Simulation summary

compound  space group  system  method  remark  isotropic hyperfine constant a$_{iso}$ of lutetium-175 [MHz]  anisotropic ¹⁷⁵Lu hyperfine constant b (A∥ = a + 2b) [MHz]
monoclinic hafnium(IV) oxide  P2$_{1}$/c, #14  fluorine substituting for oxygen paired with lutetium substituting for hafnium (F$_{\mathrm{O}}$–Lu$_{\mathrm{Hf}}$), charge -1, spin 1/2, on the O site with 3 Hf at a mean 2.08 Å, about C1 symmetry, nucleus: Lu with 6 O at 2.14 to 2.32 Å and 1 F at 2.23 Å, part of the defect, 4.22 Å from the atom with the most spin  r²SCAN on HSE06 geometries  the isotropic part lacks core polarization  -0.23  0.17